Al4Ni3NaO12 (space group C2/m)
functional: r²SCAN
remark: the magnetic order is undecided
magnetic moment: 0.05 μ_B/atom

Ta5N3 (space group C2/c)
functional: r²SCAN
magnetic moment: 0.00 μ_B/atom

CaLiP (space group P4/nmm)
functional: r²SCAN
magnetic moment: 0.00 μ_B/atom

Al3CoFe (space group Cmmm)
functional: r²SCAN
magnetic moment: 0.00 μ_B/atom

Cu3Ru2Ta2O12 (space group Pn-3)
functional: r²SCAN+U
remark: the magnetic order is undecided
magnetic moment: 0.05 μ_B/atom

Sc2Si5Sb3 (space group R3m)
functional: r²SCAN+rVV10
magnetic moment: 0.00 μ_B/atom

CrFe2LuO6 (space group R3)
functional: r²SCAN+U
magnetic moment: 0.30 μ_B/atom

Ge2As2Te5 (space group P-3m1)
functional: r²SCAN+D4
magnetic moment: 0.00 μ_B/atom